compound & space group & system & method & remark & log10 of the equilibrium association constant K = [XY]/([X][Y]) in dilute solution at 100 °C (pair and free-solute concentrations per host atom) & log10 of the equilibrium association constant K = [XY]/([X][Y]) in dilute solution at 400 °C (pair and free-solute concentrations per host atom) \\
\hline
Mo & Im-3m & Mg-O pair (Mg on Mo's site and interstitial O), 108-site supercell & PBEsol on rescaled r2SCAN geometries & not checked against measurements; the interaction reaches far, so further shells and periodic images may matter; only an order of magnitude, with no vibrational entropy & 16.3 & 9.2 \\
columbium & Im$\bar{3}$m, No. 229 & substitutional-interstitial Ta-O pair (Ta on the Nb site), supercell size: 108 sites & PBEsol on rescaled r2SCAN geometries & not checked against measurements; only an order of magnitude, with no vibrational entropy & 1.3 & 1.1 \\